CoRuSi$_2$ in P4/mmm, (110) facet, 8.1 Å thick layer by optB88-vdW (remark: doubtful: it includes the strain energy of another functional's geometry) -> surface energy 1.1 J m-2